Simulation summary

At the rev-vdW-DF2 level, Ni(CO)2 on the Si-terminated (111) surface of NiSi2 shows a shortest bond from adsorbate Ni to surface Si of 2.44 Å, a shortest bond from adsorbate Ni to surface Ni of 2.44 Å, a Ni-C bond length within the adsorbate of 1.78 Å and a C-O bond length within the adsorbate of 1.15 Å.